Simulation summary

LAK ΔSCF on r2SCAN geometries gives the nearest metal to an H on metal at interstitial H (charge -1) in amorphous oxide with a metal composition of In:Ga:Zn = 2:1:1 (remark: not checked against measurements; a learned potential made the glass; without the cell's charged background, about 0.2 eV higher per unit of positive charge; some sites include a lasting rearrangement of the glass; most sites probably have a lower form) a Ga 2p core-level shift (CLS) averaged over 7 Ga sites and referenced to the mean Ga binding energy in the defect-free film of -0.04 eV, a lowest Ga 2p chemical shift from the mean gallium binding energy in the defect-free film (7 sites where the atom is gallium) of -0.33 eV, a ΔBE(Ga 2p) relative to the Ga mean in the defect-free film (max of 7 Ga sites) of 0.27 eV, a Ga 2p core-level shift (CLS) from the mean Ga 2p binding energy of the defect-free film, averaged over the 3 sites with 3 O and 1 H nearest neighbours of -0.06 eV, a Ga 2p core-level shift (CLS) from the mean Ga 2p binding energy of the defect-free film, averaged over the 4 sites with 4 O and 1 H nearest neighbours of -0.03 eV and an In 3d core-level shift (CLS) averaged over 10 In sites and referenced to the mean In binding energy in the defect-free film of -0.19 eV. r²SCAN predicts that an O atom (bonded to 3 In and 1 Ga at 2.05 to 2.21 Å) in amorphous InGaZnO4 of low density (5.53 g/cm³) (defect-free, quenched sample 2) (remark: such values missed their lab check; a learned potential made the glass) has a ¹⁷O quadrupole coupling C_Q (eQV_zz/h) of -2.00 MHz and an EFG tensor asymmetry of 0.38. r²SCAN gives an In atom (bonded to 5 O; 3.87 Å from the defect) at an O vacancy (charge +2; the missing O was bonded to 2 In and 2 Zn; nearest metals In at 2.0 Å, Zn at 2.3 Å, Zn at 2.3 Å, In at 3.0 Å and Zn at 3.4 Å) in amorphous In-Ga-Zn oxide (In:Ga:Zn = 3:1:1) (remark: not checked against measurements; a learned potential made the glass; includes a lasting rearrangement of the glass; without the cell's charged background, about 0.2 eV higher per unit of positive charge; with the core hole its sign may differ) an initial-state In 1s core-level binding energy shift relative to the In average in the defect-free film of 0.43 eV and a change in the atom's initial-state In 1s binding energy on introducing the defect of 0.17 eV. rev-vdW-DF2//r2SCAN+rVV10 predicts that the reaction [C6H6N]* + Ru(cymene)(chd) → [C6H6N]Ru(cymene)* + chd (Ru(cymene)(chd) = (1,3-cyclohexadiene)(p-cymene)ruthenium) at a full inhibitor layer of aniline (bound by aniline → C6H6N* + ½ H2; 1.9 per nm²) on Ru(0001) (clean surface) (1.57 nm² cell) (remark: not checked against measurements; a spectator ligand has slipped on or left its metal) has an overall energy change of reaction from isolated reactants to isolated products of 0.10 eV. r2SCAN+rVV10//rev-vdW-DF2 gives *HCN → *CH + *N on the Al/Ir-terminated IrAl(110) facet (remark: the same calculation in rev-vdW-DF2 missed its lab check) an activation energy (E$_a$) relative to the adsorbed reactant state of 1.58 eV and an energy of the activated complex relative to the reactant in the gas phase of 0.03 eV. scalar-relativistic ωB97M-V gives the H + Kr system (two neutral atoms in free space) (lowest electronic state found, classical scattering by the repulsive part of the potential, by centre-of-mass energy) (remark: not checked against measurements) an elastic momentum-transfer cross section Q$_m$ at 100 eV of 1.01 Å², an elastic momentum-transfer cross section Q$_m$ at 300 eV of 0.433 Å², an elastic momentum-transfer cross section Q$_m$ at 1000 eV of 0.146 Å² and an elastic momentum-transfer cross section Q$_m$ at 3000 eV of 0.0465 Å². HSE gives an In vacancy with added 3 H near the interface of amorphous Al2O3 on bixbyite In2O3(001) (3.7 Å into the bixbyite In2O3 from interface 1) (remark: one site in one model; this method missed its lab check) an E(+1/0) − E$_V$ in bixbyite In$_2$O$_3$ of 0.54 eV. optB88-vdW//rev-vdW-DF2 gives adsorbed SiF$_4$ on Si-terminated NiSi$_2$(111) (remark: the same calculation in rev-vdW-DF2 missed its lab check on binding energies) an adsorption Gibbs free energy ΔG$_{ads}$(T, p) at T = 200 °C and p = 10 Pa, harmonic approximation of 0.80 eV, an adsorption Gibbs free energy ΔG$_{ads}$(T, p) at T = 300 °C and p = 10 Pa, harmonic approximation of 1.01 eV and an adsorption Gibbs free energy ΔG$_{ads}$(T, p) at T = 400 °C and p = 10 Pa, harmonic approximation of 1.21 eV. r2SCAN+rVV10 predicts that AlN (wurtzite), B content 4.17% and Y content 4.17% of cation sites (stress-free, one quasi-random Al44B2Y2N48 cell) has a V per cation of 20.85 Å3, a lattice parameter ratio c/a of 1.599 and a mean wurtzite u value of 0.3817. r2SCAN+rVV10 gives the band of the Si-N stretch of NH2 bonded to Hf and Si (mixed with the motion of the slab's own bonds; 4 modes per cell) at the reacting site after the step N-HfCl3* + NH3 → N-HfCl2(NH2)* + HCl (earlier: HfCl4 binds at N-H and loses Cl as HCl) on β-Si$_3$N$_4$(0001) surface terminated with 6.0 NH$_2$ and 6.0 NH per nm² (1.5 nm² cell) (remark: such values missed their lab check in r2SCAN+rVV10; the product may have lower forms; less sure, as it couples to atoms that were held) a lower end of the band's harmonic frequency range of 764 cm-1, a harmonic vibrational frequency of the band's highest mode of 842 cm-1, a band position in the harmonic approximation with the electric vector perpendicular to the surface of 829 cm-1 and an infrared absorption wavenumber (harmonic approx., in-plane field) of 796 cm-1. GGA-PBEsol gives diffusion of interstitial C in monoclinic gallium oxide (path: the lowest for long-range travel along one line, charge +4) (remark: a rival form or path lies close; not checked against measurements) a lowest principal value of the elastic dipole difference, saddle point minus orientation-averaged ground state (positive = expansive) of -3.9 eV, an intermediate principal component of the activation elastic dipole, saddle point minus orientation-averaged ground state (positive if it expands the crystal) of -0.6 eV and a ΔP$_{max}$, largest principal elastic dipole of the transition state after subtracting the orientation-averaged ground-state dipole (positive for dilatation of the crystal) of 3.8 eV. HSE06-D3(BJ)//r2SCAN+rVV10 gives the etch step F2(g) → F (on a further Si and a further Si) + F (on its neighbour Si), with the surface's Si-Si parted (the first reaction of F2 near the Si-Si dimer bond of (*Ge)(*Si)(*SiF)SiF; Ge in place of one of the site's Si neighbours) on Si(100)-(2×1) passivated with one F per dimer atom (two per dimer) (1.18 nm² cell) (remark: not checked against measurements) an adsorption energy of the reactant in the initial state, negative when bound of 0.02 eV and an E(product) − E(separated reactants) of -6.45 eV.